O-covered Al(111) at a coverage of 1.2 O atoms/nm², starting from the clean surface, 0.83 nm² slab cell by r2SCAN+rVV10 (remark: from a provisional projection) -> average ICOHP(O–Al) (added O at fcc site, bound to 3 Al) -5.01 eV, O–Al bond order ⟨ICOBI⟩ for added O with 3-fold Al coordination in an fcc hollow 0.50